DFT results

Formula	Symmetry	Case	Theory	Remark	Energy of substitution [eV]
SnCu₅As	P4/mmm	P atom occupying an As lattice site (PAs), 1 out of 4	MACE-MPA-0 (machine-learned potential)	doubtful: it relaxed to a cell whose proportions differ from the given one's by over 8%	-0.40
roquesite (InCuS₂)	-	Ag atom occupying an In lattice site (AgIn), 1 out of 8	r2SCAN+rVV10	-	1.81
In₄AuBa₂Ge₃	C222	Bi atom occupying a Ge lattice site (BiGe) (4-fold site), 1 out of 9	r2SCAN	-	0.03
GaInSe₃	P2₁/m	Mg atom occupying an In lattice site (MgIn), 1 out of 8	PBEsol+D3(BJ)	doubtful: it includes the strain energy of another functional's geometry	-0.79
MnMg₂CaSe₄	Fmmm	As atom occupying a Se lattice site (AsSe) (next to 1 Ca, 4 Mg and 1 Mn), 1 out of 16	r2SCAN	-	2.24
In₇Te₁₀	R32	Pb atom occupying a Te lattice site (PbTe) (site 4 of 5), 1 out of 20	PET-OMat-S (machine-learned potential)	-	1.26
NbTa₂Hf₃C₆	P-3m1	Sc atom occupying a Hf lattice site (ScHf) (site 2 of 2), 1 out of 9	r2SCAN+SOC	doubtful: it includes the strain energy of another functional's geometry	0.15
SnAg₂STe₂	Cm	Bi atom occupying a Te lattice site (BiTe), 1 out of 12	r2SCAN	doubtful: it includes the strain energy of another functional's geometry	1.25
In₅PtZr	P4/mmm	Pd atom occupying a Pt lattice site (PdPt), 1 out of 4	r2SCAN+rVV10	-	0.14
TaTlF₆	Fm-3m	vanadium atom occupying a Ta lattice site, 1 out of 4	PBEsol	-	3.20
Pd₁₂W	Im-3	Co atom occupying a Pd lattice site (CoPd), 1 out of 24	HSE06	-	-0.81
pyrite-type PdSe₂	-	Ca atom occupying a Pd lattice site (CaPd), 1 out of 8	PBEsol	doubtful	-1.85
V₈Ti₃Zr	P3m1	Cr atom occupying a vanadium lattice site (Cr_V) (site 1 of 4), 1 out of 24	PBEsol	-	-0.30
GeAs2Te4	R-3m	Ir substituting for Ge, 1 in 4	MACE-MPA-0 (machine-learned potential)	doubtful: it includes the strain energy of another functional's geometry	0.12
B11 TiAu	P4/nmm	Mg substituting for Ti, 1 in 16	r2SCAN	-	0.80
Ni₅Si₃	P6₃/mcm	Al atom occupying a Ni lattice site (AlNi) (8-fold site), 1 out of 20	HSE06	-	1.32
Bi₆CaSr	P4/mmm	Ba atom occupying a Sr lattice site (BaSr), 1 out of 4	r2SCAN	-	-0.24
Zn₂Sc	P6₃/mmc	Cd atom occupying a Zn lattice site (CdZn) (6-fold site), 1 out of 24	HSE06	-	0.33
Al₂NiPt₃	C2/m	Ag atom occupying a Pt lattice site (AgPt) (next to 6 Al, 2 Ni and 4 Pt), 1 out of 18	r2SCAN+SOC	doubtful: it includes the strain energy of another functional's geometry	1.55
Al₃Pt₂	P-3m1	Na atom occupying an Al lattice site (NaAl) (6-fold site), 1 out of 18	rev-vdW-DF2	doubtful: it includes the strain energy of another functional's geometry	1.99
ZnCu₂SiSe₃Te	Cm	Hg atom occupying a Cu lattice site (HgCu), 1 out of 8	r2SCAN	doubtful	1.43
Na₂B₂Se₇	P-1	Sr atom occupying a Na lattice site (SrNa), 1 out of 8	PBEsol	-	-1.25
In₇Y	Fm-3m	Cd atom occupying an In lattice site (CdIn) (next to 10 In and 2 Y), 1 out of 28	r2SCAN	-	0.14
Al₂GaInN₄	P-42c	Ge atom occupying an In lattice site (GeIn), 1 out of 4	r2SCAN	-	1.47
Al₂InSc₅	I4/mcm	Ti atom occupying a Sc lattice site (TiSc) (6-fold site), 1 out of 20	PET-OMAD-S (machine-learned potential)	-	0.53
GaIn₇As₄Sb₄	Pm	Ge atom occupying an As lattice site (GeAs) (site 1 of 4), 1 out of 8	r2SCAN+SOC	doubtful: it includes the strain energy of another functional's geometry	0.93
rhombohedral Al$_4$C$_3$	No. 166	Bi substituting for Al (site 1 of 2), 1 in every 28 substituted	TPSS	doubtful: it includes the strain energy of another functional's geometry	6.72
enargite-type Cu₃SbS₄	-	Sn atom occupying a Cu lattice site (SnCu) (site 2 of 2), 1 out of 12	r2SCAN+SOC	doubtful: it includes the strain energy of another functional's geometry	0.73
IrTiP	P31m	Te atom occupying a P lattice site (TeP) (9-fold site), 1 out of 9	HSE06	doubtful: it includes the strain energy of another functional's geometry	2.74
Co6AgCu	C2/m	Fe substituting for Co (next to 2 Ag, 8 Co and 2 Cu), 1 in 24	PET-OMat-S (machine-learned potential)	-	-0.14
Zn₂HgCdSe₄	Pmm2	Li atom occupying a Hg lattice site (LiHg), 1 out of 4	PBEsol	-	-0.96
tetragonal VLaO₄	-	Cd atom occupying a vanadium lattice site (Cd_V), 1 out of 6	PBEsol	doubtful	12.14